Calculated properties

r2SCAN+rVV10 predicts that Sb(Se) in Ge4SeS3 (space group P-1, triclinic) (chemically ordered alloy) (remark: the spin is unsure) has an unpaired electron count at charge 0 of 1, an unpaired electron count at charge -1 of 0.0 and a local magnetic moment on the Sb atom in charge state 0, within its PAW sphere of 0.19 Bohr magnetons.
ωB97M-V//r2SCAN+rVV10 gives MoO2Cl2 on AlN(10-10) with OH on all top Al sites and H on all top N sites, one per site (undissociated, 1.08 molecules/nm²) (remark: not checked against measurements; the surface is metastable, as it has a lower form) an energy of adsorption, negative when adsorption is favorable of -1.72 eV.
r2SCAN+rVV10//rev-vdW-DF2 gives N2H4* → 2 NH2* on Cl-precovered Mo(110) (5.3 Cl/nm²) (simulation cell of 1.12 nm² in the surface plane) (remark: the same calculation in rev-vdW-DF2 missed its lab check on clean surfaces' barriers; the layer rearranges into a higher form than its reference, and a lower one may exist; any barrier to entering the layer is left out) an ETS relative to the gas-phase reactant of -1.23 eV.
r2SCAN+rVV10//rev-vdW-DF2 predicts that the reaction SiH4* → SiH3* + H* on Si-terminated CoSi2(111) precovered with 2.7 Me-amd per nm² (1.49 nm² cell, Me-amd: N,N'-dimethylacetamidinate) (remark: the same calculation in rev-vdW-DF2 missed its lab check on clean surfaces' barriers; the layer rearranges into a lower form than its reference; the layer has a lower arrangement that the search missed; counts from the reactant's rearranged layer) has an activation energy from the adsorbed reactant of 0.47 eV and a transition-state energy relative to the separately adsorbed products of 1.60 eV.
r2SCAN on HSE06 geometries predicts that a nearest-neighbor Al(Zr)–N(O) pair in monoclinic zirconium(IV) oxide (space group P21/c, monoclinic) (charge -1, spin 1/2, on the O site with 3 Zr at a mean 2.09 Å, about C1 symmetry, nucleus: O with 3 Zr at 2.04 to 2.17 Å, 2.98 Å from the atom with the most spin) (remark: this charge is never the stable one; in a test radical the isotropic part was over 25% off the all-electron value) has a ¹⁷O isotropic hyperfine coupling constant of -6.41 MHz and a ¹⁷O anisotropic HFCC A_aniso (A∥ = A_iso + 2A_aniso) of -4.00 MHz.
r2SCAN gives an extra Nb atom in amorphous Ta50Si20N30 (relaxed from the largest voids, mean over sites) (remark: this method missed its lab check; a learned potential made the glass; single hops understate the barrier to diffusion) an Em of the easiest single hop of 1.77 eV.
RPBE//rev-vdW-DF2 gives SiH3N(CH3)2* → SiH2N(CH3)2* + H* on the Ni/Si-terminated NiSi(010) surface (lattice parameters b < a < c) an activation energy from the adsorbed reactant of 0.08 eV and an ETS relative to the gas-phase reactant of -0.33 eV.
HSE06 on r2SCAN geometries gives an O atom (bonded to 3 In and 1 Ga at 1.97 to 2.27 Å) in a-In-Ga-O (cation ratio In:Ga = 1:1) (non-defective cell, melt-quench realization 7) (remark: such values missed their lab check; a learned potential made the glass) a ¹⁷O QCC (C_Q) of 1.18 MHz.
rev-vdW-DF2 gives solid Fe(C11H16N)2 (molecular crystal, space group P21212, 2 formula units per primitive cell) a d_avg(Fe–C) of 2.049 Å, a closest approach of hydrogen atoms in different molecules of 2.17 Å, a min. intermol. C-H dist. of 2.80 Å and a closest approach of carbon atoms in different molecules of 3.50 Å.
r2SCAN on HSE06 geometries predicts that C on O's site next to Si on Hf's site in HfO2 (space group Pca21) (charge +1, spin 1/2, on the O site with 4 Hf at a mean 2.18 Å, about C1 symmetry, nucleus: Hf with 7 O at 2.01 to 2.36 Å, 3.23 Å from the atom with the most spin) (remark: the electron may be partly the host's own) has an atomic spin population (Voronoi partitioning) of 0.009 electrons.
r2SCAN predicts that an O atom (bonded to 3 Ga; 2.59 Å from the defect) at an O vacancy holding one H (charge +1; as H on metal; the missing O was bonded to 2 Ga and 1 Zn; nearest metals Ga at 1.7 Å, Ga at 2.2 Å, Zn at 2.7 Å, Ga at 2.9 Å and Ga at 3.5 Å) in amorphous phase of In-Ga-Zn-O with 1:4:1 cation stoichiometry (remark: not checked against measurements; a learned potential made the glass; without the cell's charged background, about 0.2 eV higher per unit of positive charge; with the core hole its sign may differ) has an O 1s binding energy shift in the initial-state approximation, relative to the O mean in the pristine film of 0.19 eV and an initial-state O 1s core-level binding energy shift relative to the same atom in the defect-free structure of 0.37 eV.
PBEsol gives Au segregated to a substitutional site at the Σ5 (210)[001] STGB in fcc Cu (1 Au/(0.14 nm² GB), tension ⊥ GB, T = 0 K, fixed lateral cell, 30-site bicrystal, min. width 3.6 Å, GB–GB distance 12 Å, ε vs. clean bicrystal length, tension > 0) (remark: not fully relaxed) a normal component of stress at 24.75% extension of 14.6 GPa, a normal component of stress at 25.5% extension of 13.9 GPa and a normal component of stress at 27% extension of 13.7 GPa.
HSE06 on r2SCAN geometries gives a Zn atom (bonded to 3 O at 1.86 to 1.89 Å) in amorphous Ga-Zn oxide (Ga:Zn = 1:5) (defect-free, quenched sample 4) (remark: such values missed their lab check; a learned potential made the glass) a ⁶⁷Zn C_Q of 58.1 MHz.
r2SCAN+rVV10 gives the ligand transfer F* + In(CH3)3 → CH3* + InF(CH3)2, which hands CH3 to a top Zr atom (originally bonded to 6 F) on β-ZrF4(100) slab (lateral cell area of 1.54 nm²) (remark: not checked against measurements) an energy of the most stable bound state found, relative to the separated reactants of -1.48 eV and a ΔEr from the lowest-energy bound state found to the separated products of 2.52 eV.
LAK on r2SCAN geometries gives an O atom (bonded to 2 In and 2 Zn; 3.30 Å from the defect) at interstitial H (charge -1; as a hydroxyl; nearest metals In at 2.6 Å, Zn at 2.6 Å, In at 2.7 Å, Ga at 2.8 Å and Ga at 3.0 Å) in amorphous phase of In-Ga-Zn-O with 3:2:1 cation stoichiometry (remark: such values missed their lab check; a learned potential made the glass; it may ionize in a larger cell; metals trap two of the electrons, and in HSE06 such forms are almost never as stable as charge +1) a ¹⁷O QCC (C_Q) of 2.87 MHz.
PBEsol gives the band of the C-C stretch of CH3 bonded to C (mixed with the rock of CH3 bonded to C; the higher in wavenumber of 2 such; 3 modes per cell) at the reacting site after the step Si-H* + Hf(NEtMe)4 → Si-Hf(NEtMe)3* + HNEtMe on H-passivated Si(111) surface with one H bonded to each top-layer Si (lateral cell size 1.2 nm²) (remark: not checked against measurements; the product may have lower forms; rough, from few k-points) an in-plane IR intensity per cell (x + y) of 5.5 km/mol.